Calculated properties

HfTi$_3$Si$_4$ in Pm, No. 6, (001)-plane biaxial strain: -1.5% by PET-MAD-S 1.6 (machine-learned potential) => V/N 15.1 Å3/atom
ScCoO$_3$ in P4mm, No. 99, under an applied pressure of 3 GPa by GGA-PBEsol => V/N 10.6 Å3/atom
GaSe, 2D form, biaxial strain ε$_∥$ = +1.6% by MACE-MPA-0 (machine-learned potential) => strain energy 4.371 meV atom⁻¹, average in-plane stress (tensile positive) 1.340 N/m
AlB$_6$N$_7$ in Fmm2, No. 42, under an applied pressure of 1 GPa by r2SCAN+D3(BJ) => V/N 9.1 Å3/atom
CdMnTe$_2$ in Cm, No. 8, (001)-plane biaxial strain: +1.5%, cell clamped out of plane by CHGNet 0.3.0 (machine-learned potential) => strain energy 4.113 meV atom⁻¹, average of the two in-plane principal stresses (tension taken as positive) 1.332 GPa
HfZrS$_2$Se$_2$, 2D form, biaxial strain ε$_∥$ = -2% by GGA-PBEsol => computed VBM–CBM gap 0.30 eV
fcc Al by GGA-PBEsol => longitudinal wave velocity of the polycrystalline aggregate 6.850 km s⁻¹, v$_t$ (polycrystal) 3.563 km s⁻¹, θ$_D$ from the mean sound velocity 468.7 K; vs measured: longitudinal speed of sound = 6.4 km/s (plate (bulk) velocity), transverse speed of sound = 3.04 km/s (approximate), Debye temperature = 420 K (fcc, approximate)
CoTe$_2$ in Pa$\bar{3}$, No. 205 by LDA (VWN) (remark: doubtful: it includes the strain energy of another functional's geometry) => relative energy E$_{rel}$ (reference: Pnnm structure) -0.69 meV atom⁻¹
Co$_2$Ir in I4/mmm, No. 139, under an applied pressure of 10 GPa by PW91 => DOS within ~0.4 eV of E$_F$ 1.404 states/eV per atom, maximum atom-resolved spin moment 1.387 μ_B
PbSi$_5$C$_5$Sn in P3, No. 143 by GGA-PBE => effective mass of electrons 0.33 m₀
CuAlBr4 in C2/m by MACE-MPA-0+D3(BJ) (machine-learned potential) (remark: without LO-TO splitting) => ω$_{max}$(Γ) 334 cm^-1
ScMnNi2P2 in Pmn21, +3% biaxial strain in the (001) plane by SevenNet-0 (machine-learned potential) => V/N 13.1 Å3/atom
GeTi$_2$O$_6$ in C2, No. 5 by RPBE => computed VBM–CBM gap 3.55 eV
cubic Mo$_4$GaSe$_8$ by GGA-PBE (remark: doubtful: the smearing may have much effect on the result) => net magnetization 0.09 μB per atom
Mg2Zn2Se3Te in Cm by GGA-PBE => lowest optical phonon frequency at Γ (imaginary shown as negative) 47.92 cm^-1
MgSn$_2$O$_5$ in Cmcm, No. 63, +2% uniaxial deformation along [010] by PBE0@PBE => computed VBM–CBM gap 4.15 eV
SnSi$_5$Ge$_6$ in Cm, No. 8, -0.5% uniaxial deformation along [010] by rev-vdW-DF2 => computed VBM–CBM gap 0.30 eV
rutile TiO$_2$, under +2.25% shear between [100] and [001] by GGA-PBEsol => mean nearest-neighbour distance 1.936 Å, minimum distance from Ti to its nearest neighbors 1.936 Å, longest Ti bond length in the first coordination shell 1.978 Å
Ga$_3$Al$_2$Sb$_3$Bi$_2$ in R3m, No. 160 by GGA-PBEsol => enthalpy of formation -0.02 eV per atom
SnWS$_2$Se$_2$ in P3m1, No. 156 by rVV10 => V/N 22.6 Å3/atom
KSbO$_3$ in Pnma, No. 62, (100)-plane biaxial strain: -1.2% by GGA-PBEsol => lattice parameter a 5.661 Å, lattice parameter b 7.870 Å, lattice parameter c 5.573 Å, volumetric mass density 5.587 g/cc, mean nearest-neighbour distance 2.113 Å, minimum distance from Sb to its nearest neighbors 1.973 Å
GaAlSb$_2$ in R3m, No. 160 by DFT-LDA => θ$_D$ from the mean sound velocity 279.9 K
MgCO$_3$ in Pnma, No. 62 by PBEsol+D3 (remark: doubtful: it includes the strain energy of another functional's geometry) => enthalpy of formation -2.12 eV per atom; vs measured: MgCO3 (R-3c): formation enthalpy = -1095.8 kJ/mol (298 K)
ZrCd$_2$ in I4/mmm, No. 139, in the unit cell of ZrAg$_2$ by LDA+SOC => DOS within ~0.2 eV of E$_F$ 1.150 states/eV per atom, ⟨v$_F$⟩ 3.041 10⁵ m/s